First-principles data

Formula  Case  Theory  Remark  Shortest Ru–Al bond [Å]  Length of the longest ruthenium–aluminum bond [Å]  Lower end of the Ru–Ru bond-length range [Å]  Upper end of the Ru–Ru bond-length range [Å]  Surface–adsorbate Ru–Cl bond length [Å]
pristine RuAl(110)  surface Ru atom (bonded to 6 Al and 4 Ru, and to Cl of the adsorbate; level with the adsorbate-free surface's top heavy atom; one of 2 alike) beside reacted HfCl4 (split into Cl3Hf (on Al and Ru) and Cl (on Al and Ru)), coverage 1.00 × 10¹⁴ cm⁻²  r2SCAN+rVV10  other products may be lower  2.52  2.68  2.92  3.05  2.48